Simulation summary

surface reaction SiHN(C(CH3)(NCH(CH3)2))(CH(CH3)2)(ads) → iPr-AMD(ads) + SiH(ads) on δ-Ni2Si(100) with Ni termination (lattice parameters b < a < c), iPr-amd: N,N'-diisopropylacetamidinate
functional: harmonic transition-state theory on r2SCAN+rVV10//rev-vdW-DF2
remark: the same calculation in rev-vdW-DF2 missed its lab check on barriers
lg(k_fwd/s⁻¹) at 200 °C: 1.2
lg(k_fwd/s⁻¹) at 300 °C: 3.2
lg(k_fwd/s⁻¹) at 400 °C: 4.7
300 °C reverse rate constant per site at unit coverages, log10(k/s⁻¹): 5.0

CF2C(O)CHC(CF3)O(a) → CF2C(O)CHC(CF2)O(a) + F(a) on the Cu(111) facet
functional: harmonic transition-state theory on r2SCAN+rVV10//rev-vdW-DF2
remark: the same calculation in rev-vdW-DF2 missed its lab check on barriers
lg(k_fwd/s⁻¹) at 200 °C: 4.4
lg(k_fwd/s⁻¹) at 300 °C: 5.9
lg(k_fwd/s⁻¹) at 400 °C: 7.0
300 °C reverse rate constant per site at unit coverages, log10(k/s⁻¹): 5.4